DFT results

Ca3Ga2N4 (C2/c); r²SCAN+rVV10; elongation of the equilibrium shape 1.13; flatness of the equilibrium shape 1.007; share of the equilibrium shape on its main form of face 21 %; mean surface energy of the equilibrium shape 1.35 J/m²; formation energy of a 5 nm particle -0.847 eV per atom; sphericity of the equilibrium shape 0.92